Simulation summary

Calculations on gaseous Si(NH3) (name: amminesilicon) with ωB97X-D3(BJ) yield a zero-point energy of 1.039 eV, a lowest harmonic wavenumber of 374 cm-1 and a highest harmonic wavenumber of 3610 cm-1. With ωB97X-D3(BJ), we obtain for gaseous SF2Cl (name: chlorodifluorosulfur) a zero-point energy of 0.172 eV. Calculations on gaseous Al(CH2SiMe3)Cl2⁻ (doublet, anion of: dichloro(trimethylsilylmethyl)aluminium) with ωB97X-D3(BJ) yield a zero-point energy of 3.831 eV. With ωB97X-D3(BJ), we obtain for gaseous HCOF⁺ (doublet, cation of: formyl fluoride) a zero-point energy of 0.537 eV. Calculations on gaseous TeMe⁻ (singlet, anion of: methyltellurium) with ωB97X-D3(BJ) yield a zero-point energy of 0.972 eV, a lowest harmonic wavenumber of 538 cm-1 and a highest harmonic wavenumber of 3134 cm-1. With ωB97X-D3(BJ), we obtain for gaseous TiCl4(AsH3) (name: (arsine)tetrachlorotitanium) a zero-point energy of 0.843 eV. With ωB97X-D3(BJ), we obtain for gaseous MoCl3⁻ (quintet, anion of: molybdenum trichloride) a zero-point energy of 0.071 eV. With ωB97X-D3(BJ), we obtain for gaseous SiMe2I⁺ (singlet, cation of: iododimethylsilicon) a zero-point energy of 2.030 eV.